First-principles data

GGA-PBEsol run on cubic Cu (Fm-3m, no. 225), adsorbed atomic Br on the (111) surface, unreconstructed vicinal (557), A-type steps, 12.4 Å terraces, one Br per 7.6 Å of step, Br in an hcp site at the step, bound to 2 terrace and 1 step-foot Cu atoms (remark: not checked against measurements; on a coarse k-mesh; may be a saddle) finished: energy above the most favorable binding site at the step = 0.37 eV